DFT results

With HSE06, we obtain for a hafnium–oxygen divacancy in monoclinic HfO2 (charge -3, spin 1/2, on the O site with 3 Hf at a mean 2.08 Å, about C1 symmetry, nucleus: Hf with 7 O at 2.05 to 2.25 Å, 3.37 Å from the atom with the most spin) a spin density integrated over the atom's Voronoi cell of 0.009 electrons, a PAW-sphere s spin population of the atom of 0.001 electrons and a d contribution to the site's PAW-sphere spin magnetisation of 0.008 electrons. With r2SCAN on HSE06 geometries, we obtain for the Sb–vacancy pair (E center) in diamond cubic Si (space group Fd-3m, #227) (charge -2, spin 1/2, about D3d symmetry, nucleus: Si with 4 Si at 2.34 to 2.37 Å, 2.34 Å from the atom with the most spin, mean of 12 alike) (remark: probably depends on the cell's size; sensitive to the k-mesh) a spin density integrated over the atom's Voronoi cell of 0.003 electrons. With r2SCAN on HSE06 geometries, we obtain for a complex of B substituting for C and N substituting for C in 4H-SiC (4H polytype, charge +1, spin 1/2, on the hexagonal site of C and the quasi-cubic site of C, about C1 symmetry, nucleus: Si with 3 C at 1.87 to 1.90 Å and 1 B at 2.00 Å, 2.0 Å from the atom with the most spin) a spin density integrated over the atom's Voronoi cell of 0.082 electrons.